Ru(0001) surface with a 1/4 ML p(2×2) oxygen adlayer in hcp hollow sites, C atom (bonded to N and 3 C) of intact adsorbed tBuNH2, at a coverage of 0.99/nm² by r²SCAN on r²SCAN+rVV10 geometries (remark: the hole is probably overscreened in this small cell) -> Bader charge of C with the core hole (hole charge included) -0.71 e, increase in the adsorbate's Bader electron population with the core hole (an overestimate of the charge transfer) 0.32
SiO2 (amorphous, 4.1 surface OH per nm²), C atom (in C7H8OSi; bonded to 3 H and O) of the adsorbed product of the step O-H* + O-SiPh(OMe)2* → (O)2SiPh(OMe)* + MeOH (earlier: SiPh(OMe)3 binds at O-H and loses OMe as MeOH), at a coverage of 0.69/nm² by r²SCAN on r²SCAN+rVV10 geometries (remark: one small patch, and a learned potential made the glass; the surface is metastable, as it has a lower form; the product may have lower forms) -> ground-state q_Bader(C) 0.52 e, Bader charge of C with the core hole (hole charge included) -0.61 e, increase in the adsorbate's Bader electron population with the core hole (an overestimate of the charge transfer) 0.09
bare NiSi(010), in the setting Pnma, whose b is the shortest axis, C atom (in C6H18N3Si; bonded to 3 H and N; one of 6 alike) of reacted SiH(NMe2)3 (split into C6H18N3Si (on Si) and H (on Ni)), coverage 0.89 per nm² by r²SCAN on r²SCAN+rVV10 geometries (remark: the thin slab distorts; the surface is metastable, as it has a lower form; other products may be lower) -> ground-state q_Bader(C) 0.30 e, max–min spread in initial-state C 1s chemical shifts among like atoms 0.68 eV
HfO2 (amorphous, 6.7 surface OH per nm²), C atom (bonded to 2 H, C and S) of intact adsorbed BuSH, at a coverage of 0.84/nm² by r²SCAN on r²SCAN+rVV10 geometries (remark: one small patch, and a learned potential made the glass) -> ground-state q_Bader(C) -0.09 e, Bader charge of C with the core hole (hole charge included) -1.09 e, increase in the adsorbate's Bader electron population with the core hole (an overestimate of the charge transfer) 0.14
bare Rh(111), C atom (in C6H18HfN3; bonded to 3 H and N; C-N 1.47 Å; one of 5 alike) of the adsorbed product of the step Hf(NMe2)4 → Hf(NMe2)3* + NMe2*, coverage 1.01 per nm² by r²SCAN on r²SCAN+rVV10 geometries (remark: the product may have lower forms) -> ground-state q_Bader(C) 0.30 e, Bader charge of C with the core hole (hole charge included) -0.80 e, increase in the adsorbate's Bader electron population with the core hole (an overestimate of the charge transfer) 0.61, max–min spread in initial-state C 1s chemical shifts among like atoms 0.09 eV
bare Si(100), with buckled dimers (p(2×2)), C atom (bonded to 2 F and C, and to Si of the surface; one of 2 alike) of intact adsorbed hexafluorobutadiene, coverage 0.85 per nm² by r²SCAN on r²SCAN+rVV10 geometries -> ground-state q_Bader(C) 0.62 e, Bader charge of C with the core hole (hole charge included) 0.05 e, increase in the adsorbate's Bader electron population with the core hole (an overestimate of the charge transfer) 0.45
clean α-Al2O3(0001) surface, C atom (in C4H12NSi; bonded to 3 H and Si; C-Si 1.84 Å) of the adsorbed product of the step SiMe2(NMe2)2 → SiMe2(NMe2)* + NMe2*, at a coverage of 0.73/nm² by r²SCAN on r²SCAN+rVV10 geometries (remark: the product may have lower forms) -> ground-state q_Bader(C) -0.85 e, Bader charge of C with the core hole (hole charge included) -1.48 e, increase in the adsorbate's Bader electron population with the core hole (an overestimate of the charge transfer) 0.11
4H-carborundum (space group P63mc), C_{i}-As_{Si} pair, 4H phase, q = -1, Si lattice site with 4 Si–C distances of 1.89–1.90 Å by DFT (r2SCAN) -> Bader effective charge of an individual C atom at a distance of 0.9 Å from the defect center -1.46 e, Bader effective charge of an individual C atom at a distance of 2.0 Å from the defect center -2.23 e, Bader effective charge of an individual C atom at a distance of 2.1 Å from the defect center -2.04 e, Bader effective charge of an individual Si atom at a distance of 2.3 Å from the defect center 2.71 e, Bader effective charge of an individual C atom at a distance of 2.3 Å from the defect center -2.29 e, Bader effective charge of an individual C atom at a distance of 2.4 Å from the defect center -2.28 e
hydroxylated m-ZrO2(-111) slab with 4.5 bridge-bonded OH per nm² of surface, C atom (in C5H7O2; bonded to H and 2 C) of reacted acetylacetone (enol) (split into C5H7O2 (on Zr) and H (on O)), at a coverage of 0.75/nm² by r²SCAN on r²SCAN+rVV10 geometries (remark: other products may be lower) -> ground-state q_Bader(C) -0.01 e, Bader charge of C with the core hole (hole charge included) -1.24 e, increase in the adsorbate's Bader electron population with the core hole (an overestimate of the charge transfer) 0.17
tetragonal dititanium nitride (space group P42/mnm), C at a vacancy trap on the Ti sublattice, 6 Ti and 1 N around the carbon atom by DFT (r2SCAN) -> Bader charge on C -1.86 e, C Bader volume 12.2 Å^3
TiN(111) covered by 2/3 ML O + 1/3 ML OH, both on the N sites that continue the bulk lattice, C atom (in C2H7N, which has no bond to the surface; bonded to 3 H and N; one of 2 alike) of reacted Sn(NMe2)4 (split into C6H20N3Sn (with H2 from the slab, with no bond to the surface) and C2H7N (with H from the slab, with no bond to the surface)), at a coverage of 1.08/nm² by r²SCAN on r²SCAN+rVV10 geometries (remark: an idealized termination; other products may be lower) -> ground-state q_Bader(C) 0.36 e, max–min spread in initial-state C 1s chemical shifts among like atoms 0.34 eV
gaseous methylgallium (GaMe), C atom (bonded to 3 H and Ga), isolated molecular species by r²SCAN on r²SCAN+rVV10 geometries -> ground-state q_Bader(C) -0.49 e, Bader charge of C with the core hole (hole charge included) -1.25 e